crystal & system & method & remark & out-of-plane electric field in the film (negative when opposite to the polarization) [MV/cm] \\
\hline
short-circuited metal-insulator-metal stack (metal: Pt(111), insulator: wurtzite Al$_{0.67}$Sc$_{0.33}$N(0001)) & 8 cation planes, ordered alloy with zigzag chains of the minority cation, fcc Pt strained to the film, abrupt single-domain model, first metal plane of the top electrode replaced by Al, polarization pointing away from the top interface & TASK on r2SCAN+rVV10 geometries & not checked against measurements; an electrode reconstructed & 0.3 \\